First-principles data

At the r2SCAN level, CaAlAsO (space group P63mc) (remark: signs depend on the cell's orientation) shows a r13 Pockels coefficient of 1.48 pm/V, a r51 Pockels coefficient of 1.17 pm/V and a r33 Pockels coefficient of -0.12 pm/V.